| compound | symmetry | functional | mean distance from the K site to its 2 nearest neighbours [Å] |
|---|---|---|---|
| KAuI<sub>2</sub> | C2/m | r²SCAN | 3.566 |